DFT results

- Sr2HfO4 [Pbam]: DFT-r2SCAN net magnetic moment μ 0.0 Bohr magnetons per atom